* W2O2I5Br3 (space group P1): r²SCAN m_e* 0.38 m_e
* tetragonal Al2 Au1 Li1 S4 (space group I-4): vdW-DF-cx m_e* 0.24 m_e
* trigonal La1 Rb2 S4 Sc1 (space group P-3m1): SCAN+rVV10 m_e* 0.77 m_e
* trigonal Ba1 F6 V2 (space group P-31m): r2SCAN+D3(BJ)-ATM (remark: not the ground state) m_e* 0.55 m_e
* monoclinic P2 Se1 (space group P21/m): r2SCAN+D3(BJ) m_e* 0.22 m_e
* tetragonal Cs2 K2 S1 Se1 (space group P4mm): LDA m_e* 0.39 m_e
* monoclinic Cu2 S1 Se3 Si1 Zn1 (space group Cm): r²SCAN m_e* 0.15 m_e
* monoclinic Cd1 Ge1 Na2 S2 Se2 (space group C2): GGA-PBEsol m_e* 0.45 m_e
* orthorhombic Ag1 Cu1 Fr2 Se4 Ti1 (space group C222): GGA-PBEsol m_e* 0.86 m_e
* tetragonal Al1 Cu1 Sn1 Te4 (space group I-4): r²SCAN m_e* 0.39 m_e
* orthorhombic Mg1 O2 Rb2 (space group Ibam): GGA-PBEsol m_e* 0.33 m_e
* hexagonal Cu1 K1 S1 (space group P-6m2): LDA m_e* 0.15 m_e
* trigonal Cd1 O6 Se1 Zr1 (space group P312): GGA-PBEsol m_e* 0.34 m_e
* hexagonal Li1 N1 O1 Zr1 (space group P-6m2): TASK m_e* 0.49 m_e
* tetragonal Cu1 K1 O2 Rb2 (space group I4/mmm): HSE m_e* 1.09 m_e
* orthorhombic Cs1 Hg2 In1 Se4 (space group I222): r²SCAN m_e* 0.30 m_e